Calculated properties

LDA run on Mg2Zn2SeTe3 (P-4m2) (remark: without LO-TO splitting) finished: highest Γ-point phonon frequency = 315 1/cm
r2SCAN run on YInF6 (yttrium indium fluoride) (Fm-3m) finished: formation energy from the elements = -3.6 eV per atom
HISS run on MgB2C2 (Pnnm) finished: computed E_gap = 2.7 eV
PET-OMat-S (machine-learned potential) run on YAlIn2N4 (yttrium aluminum indium nitride) (P-42m) finished: min. optical phonon freq. at Γ (imag. as negative) = 116.2 1/cm